Computed values

Compound & Space group & Method & Result \\
\hline
LaSb2 (lanthanum diantimonide) & Cmce & r2SCAN+rVV10 & interband ε2 (0.5 eV) 36; interband ε2 (0.75 eV) 25; interband ε2 (1 eV) 15; interband ε2 (1.25 eV) 14; interband ε2 (1.5 eV) 12; interband ε2 (2 eV) 11 \\
UNi4In & F-43m & r²SCAN & interband ε2 (3 eV) 18; interband ε2 (5 eV) 12 \\
Ca6BiO8 & Fm-3m & r²SCAN & interband ε2 (0.5 eV) 0.00; interband ε2 (0.75 eV) 0.00; interband ε2 (1 eV) 0.00; interband ε2 (1.25 eV) 0.00; interband ε2 (1.5 eV) 0.00; interband ε2 (2 eV) 0.00 \\
BaRh2In2 & C2/m & r²SCAN & interband ε2 (3 eV) 8.7; interband ε2 (5 eV) 5.0 \\
NbNiSe5 & Cmcm & r2SCAN+rVV10 & interband ε2 (3 eV) 9.2; interband ε2 (5 eV) 7.9 \\
Mg4PdAg2In & R-3m & r²SCAN & interband ε2 (0.5 eV) 51; interband ε2 (0.75 eV) 28; interband ε2 (1 eV) 17; interband ε2 (1.25 eV) 18; interband ε2 (1.5 eV) 31; interband ε2 (2 eV) 20 \\
Sr5Ge2Si & I4/mcm & r²SCAN & interband ε2 (3 eV) 11; interband ε2 (5 eV) 5.5 \\
Y4PdAl3 & P4/mmm & r²SCAN & interband ε2 (3 eV) 14; interband ε2 (5 eV) 6.0 \\
MgCu5Zn2 & Immm & r²SCAN & interband ε2 (0.5 eV) 74; interband ε2 (0.75 eV) 34; interband ε2 (1 eV) 18; interband ε2 (1.25 eV) 15; interband ε2 (1.5 eV) 13; interband ε2 (2 eV) 11 \\
Ti2GeN & R-3m & r²SCAN & interband ε2 (3 eV) 11; interband ε2 (5 eV) 8.2 \\
Mg2PtGe & P63/mmc & r²SCAN & interband ε2 (0.5 eV) 10; interband ε2 (0.75 eV) 12; interband ε2 (1 eV) 25; interband ε2 (1.25 eV) 18; interband ε2 (1.5 eV) 19; interband ε2 (2 eV) 21 \\
Ca2Zn3Ge & Pmc21 & r²SCAN & interband ε2 (3 eV) 12; interband ε2 (5 eV) 5.2 \\
Ba2GaBi5 & I4mm & r2SCAN+rVV10 & interband ε2 (0.5 eV) 53; interband ε2 (0.75 eV) 39; interband ε2 (1 eV) 27; interband ε2 (1.25 eV) 20; interband ε2 (1.5 eV) 23; interband ε2 (2 eV) 20 \\
Ti4WCo3 & P4/mmm & r²SCAN & interband ε2 (3 eV) 23; interband ε2 (5 eV) 11 \\
Ag2Au3Zn2 & C2/m & r²SCAN & interband ε2 (0.5 eV) 79; interband ε2 (0.75 eV) 60; interband ε2 (1 eV) 31; interband ε2 (1.25 eV) 18; interband ε2 (1.5 eV) 11; interband ε2 (2 eV) 5.7 \\
LaMgIrGe2 & I-4m2 & r²SCAN & interband ε2 (3 eV) 10; interband ε2 (5 eV) 14 \\
Hf2Ni2Sn & P42/mnm & r²SCAN & interband ε2 (0.5 eV) 43; interband ε2 (0.75 eV) 46; interband ε2 (1 eV) 47; interband ε2 (1.25 eV) 34; interband ε2 (1.5 eV) 30; interband ε2 (2 eV) 26 \\
La2Ni4GaP3 & P-4m2 & r²SCAN & interband ε2 (0.5 eV) 50; interband ε2 (0.75 eV) 28; interband ε2 (1 eV) 18; interband ε2 (1.25 eV) 17; interband ε2 (1.5 eV) 17; interband ε2 (2 eV) 11 \\
MoPt6Ga & P4/mmm & r²SCAN & interband ε2 (3 eV) 24; interband ε2 (5 eV) 7.1 \\
Y3Mg3RhIr2 & P-62m & r²SCAN & interband ε2 (3 eV) 14; interband ε2 (5 eV) 5.9 \\
Ta5Ru4Rh & P4/mmm & r²SCAN & interband ε2 (3 eV) 25; interband ε2 (5 eV) 15 \\
ScTi2Al5 & I4/mmm & r²SCAN & interband ε2 (3 eV) 15; interband ε2 (5 eV) 11 \\
BaPd5Ga3 & Cmcm & r²SCAN & interband ε2 (3 eV) 8.6; interband ε2 (5 eV) 4.4 \\
Sc3AgC & I4/mcm & r²SCAN & interband ε2 (0.5 eV) 30; interband ε2 (0.75 eV) 16; interband ε2 (1 eV) 13; interband ε2 (1.25 eV) 11; interband ε2 (1.5 eV) 13; interband ε2 (2 eV) 15 \\
Sc2TaRu3 & P4/mmm & r²SCAN & interband ε2 (0.5 eV) 37; interband ε2 (0.75 eV) 23; interband ε2 (1 eV) 17; interband ε2 (1.25 eV) 14; interband ε2 (1.5 eV) 19; interband ε2 (2 eV) 25 \\
BaAgBi & P63/mmc & r2SCAN+rVV10 & interband ε2 (3 eV) 9.9; interband ε2 (5 eV) 5.7 \\
MgTiPt4Zn2 & P4/mmm & r²SCAN & interband ε2 (0.5 eV) 44; interband ε2 (0.75 eV) 46; interband ε2 (1 eV) 32; interband ε2 (1.25 eV) 26; interband ε2 (1.5 eV) 21; interband ε2 (2 eV) 17 \\
Hf6ZnAl & P4/mmm & r²SCAN & interband ε2 (0.5 eV) 70; interband ε2 (0.75 eV) 52; interband ε2 (1 eV) 55; interband ε2 (1.25 eV) 46; interband ε2 (1.5 eV) 34; interband ε2 (2 eV) 27 \\
Ti6Ge2Sb & P-62m & r²SCAN & interband ε2 (0.5 eV) 52; interband ε2 (0.75 eV) 42; interband ε2 (1 eV) 42; interband ε2 (1.25 eV) 36; interband ε2 (1.5 eV) 30; interband ε2 (2 eV) 14 \\
Na3AgGe & Cmcm & r²SCAN & interband ε2 (3 eV) 7.8; interband ε2 (5 eV) 2.8 \\
ZrCu2Al5 & I4/mmm & r²SCAN & interband ε2 (3 eV) 23; interband ε2 (5 eV) 8.5 \\
Ba3Mg2In & Cmmm & r²SCAN & interband ε2 (0.5 eV) 64; interband ε2 (0.75 eV) 31; interband ε2 (1 eV) 20; interband ε2 (1.25 eV) 15; interband ε2 (1.5 eV) 16; interband ε2 (2 eV) 12 \\